First-principles data

oxygen vacancy near the a-ZrO2/a-Al2O3 interface, 4-coordinated site (all Zr) in amorphous ZrO2, 1.8 Å away from interface 1 | TASK (remark: one site in one model; the glass itself may hold the carrier; a lower structure may be missing; the same calculation in HSE06 missed its lab check) | thermodynamic charge-state transition energy (+2/+1) measured from the valence band top of amorphous ZrO2: 4.01 eV